Calculated properties

r2SCAN+rVV10 predicts that the reaction Ru(EtCp)2 → Ru(EtCp)* + EtCp* (Ru(EtCp)2 = bis(ethylcyclopentadienyl)ruthenium) on amorphous WO3 slab with a surface OH density of 4.1 per nm², modeling the native oxide on tungsten (slab cell with a surface area of 1.46 nm²) (remark: one patch of a glass that a learned potential made) has a length of the new Ru-O bond in the product of 1.99 Å and a length of the new C-W bond in the product of 2.50 Å.
r2SCAN+rVV10 gives the reaction O-H* + RuCpEt(CO)2 → O-Ru(C5H5)(CO)2* + C2H6 (first ligand exchange) on α-cristobalite SiO2(101) with 4.9 single silanols per nm² (1.63 nm² cell) a length of the new Ru-O bond in the product of 2.11 Å.